First-principles data

r2SCAN gives the (110) surface plane of FePd₂Zn in P4/mmm, tetragonal (5.9 Å film) (remark: doubtful: it includes the strain energy of another functional's geometry) a surface energy per unit area of 1.6 J m⁻². PBEsol gives NiPtBi₂ in P3̄m1, trigonal (remark: without LO-TO splitting) a top zone-centre optical mode of 211 cm^-1. r2SCAN gives the (101̄0) surface plane of ZrNi₃Ge₂ in P6₃/mmc, hexagonal (3.4 Å film) a ⟨dNN⟩ of 2.395 Å, a film thickness t from the outermost nuclear positions of 2.323 Å and a shortest interatomic distance of 2.333 Å. HSE06 predicts that the (100) surface of Ag4Zn5 in I4/mmm (16.5 Å film) has a density of states N(E) averaged over approximately EF ± 0.2 eV of 0.260 states/eV per atom. r2SCAN+rVV10 gives neutral Tl(Pd) in Tl₂PdBr₄ in P4/mmm, tetragonal (28-atom cell) a total magnetization of the cell of 0.999 Bohr magnetons and a largest local magnetic moment (spin contribution) of 0.203 Bohr magnetons. PBEsol predicts that a neutral Ir-on-Al antisite in Mg2IrAl3 in P63/mmc (36-atom cell, from the pure elements) has an E_form of -0.8 eV. PET-OMat-S (machine-learned potential) predicts that Si(Al) in PtPdAl in Pnma, orthorhombic (1 in 8) has a substitutional energy of 0.7 eV. PBEsol gives the (001) surface plane of Ti₂ZnO in Cmcm, orthorhombic (8.2 Å film) a density of states N(E) averaged over approximately EF ± 0.2 eV of 0.689 states/eV per atom.